Computed values

- PaFe₄P₁₂ (Im3̄): r2SCAN electric field gradient (EFG) V_zz at iron nuclei 1.88 ×10²¹ V/m², Fe quadrupolar asymmetry parameter η_Q 0.27, electric field gradient (EFG) V_zz at phosphorus nuclei -6.13 ×10²¹ V/m², P quadrupolar asymmetry parameter η_Q 0.44
- Ti3Te2Se2 (C2/m): r2SCAN electric field gradient (EFG) V_zz at tellurium nuclei -6.05 ×10²¹ V/m², Te quadrupolar asymmetry parameter η_Q 0.21, electric field gradient (EFG) V_zz at selenium nuclei 2.85 ×10²¹ V/m², Se quadrupolar asymmetry parameter η_Q 0.08
- Cs₂TcBrCl₅ (I4mm): r²SCAN+rVV10 electric field gradient (EFG) V_zz at cesium nuclei -1.04 ×10²¹ V/m², Cs quadrupolar asymmetry parameter η_Q 0.28, absolute value of eQV_zz/h at the cesium nucleus 0.086 MHz, highest ν_NQR(Cs) 0.018 MHz, electric field gradient (EFG) V_zz at technetium nuclei 0.98 ×10²¹ V/m², Tc quadrupolar asymmetry parameter η_Q 0.00
- C₁₆H₁₁NO₂ (P1̄): r²SCAN+rVV10 electric field gradient (EFG) V_zz at nitrogen nuclei -7.96 ×10²¹ V/m², N quadrupolar asymmetry parameter η_Q 0.22, absolute value of eQV_zz/h at the nitrogen nucleus 3.93 MHz, highest ν_NQR(N) 3.16 MHz
- Ag₁₄ZnSi (Amm2): r2SCAN electric field gradient (EFG) V_zz at zinc nuclei 1.20 ×10²¹ V/m², Zn quadrupolar asymmetry parameter η_Q 0.25, absolute value of eQV_zz/h at the zinc nucleus 3.53 MHz, highest ν_NQR(Zn) 1.05 MHz, electric field gradient (EFG) V_zz at silicon nuclei -0.78 ×10²¹ V/m², Si quadrupolar asymmetry parameter η_Q 0.34
- BaSr2In2 (P4/mbm): r2SCAN electric field gradient (EFG) V_zz at barium nuclei 7.10 ×10²¹ V/m², Ba quadrupolar asymmetry parameter η_Q 0.00, absolute value of eQV_zz/h at the barium nucleus 40.5 MHz, highest ν_NQR(Ba) 20.3 MHz, electric field gradient (EFG) V_zz at strontium nuclei 2.34 ×10²¹ V/m², Sr quadrupolar asymmetry parameter η_Q 0.55
- ordered Ba₀.₅Ca₀.₅CuGa (P3̄m1): r2SCAN electric field gradient (EFG) V_zz at barium nuclei -13.2 ×10²¹ V/m², Ba quadrupolar asymmetry parameter η_Q 0.00, absolute value of eQV_zz/h at the barium nucleus 75.4 MHz, highest ν_NQR(Ba) 37.7 MHz, electric field gradient (EFG) V_zz at calcium nuclei 0.48 ×10²¹ V/m², Ca quadrupolar asymmetry parameter η_Q 0.00
- Mn₅(TeO₃)₄Cl₂ (P2₁/c): r²SCAN+U+rVV10 electric field gradient (EFG) V_zz at chlorine nuclei -4.42 ×10²¹ V/m², Cl quadrupolar asymmetry parameter η_Q 0.87, absolute value of eQV_zz/h at the chlorine nucleus 8.73 MHz, highest ν_NQR(Cl) 4.89 MHz
- Zr₄NbPd₃ (P4/mmm): r2SCAN electric field gradient (EFG) V_zz at niobium nuclei 9.24 ×10²¹ V/m², Nb quadrupolar asymmetry parameter η_Q 0.00, absolute value of eQV_zz/h at the niobium nucleus 71.5 MHz, highest ν_NQR(Nb) 11.9 MHz
- La2Pd6SnB (R-3m): r2SCAN electric field gradient (EFG) V_zz at lanthanum nuclei 2.91 ×10²¹ V/m², La quadrupolar asymmetry parameter η_Q 0.00, absolute value of eQV_zz/h at the lanthanum nucleus 14.5 MHz, highest ν_NQR(La) 3.10 MHz, electric field gradient (EFG) V_zz at palladium nuclei 10.3 ×10²¹ V/m², Pd quadrupolar asymmetry parameter η_Q 0.36
- Rb₂KUSe₄ (P2/m): r²SCAN+rVV10 electric field gradient (EFG) V_zz at potassium nuclei -1.60 ×10²¹ V/m², K quadrupolar asymmetry parameter η_Q 0.82, absolute value of eQV_zz/h at the potassium nucleus 2.33 MHz, highest ν_NQR(K) 1.29 MHz
- Zr2TiNi2Pd2As4 (Pm): r2SCAN electric field gradient (EFG) V_zz at titanium nuclei -1.53 ×10²¹ V/m², Ti quadrupolar asymmetry parameter η_Q 0.64, absolute value of eQV_zz/h at the titanium nucleus 9.15 MHz, highest ν_NQR(Ti) 1.88 MHz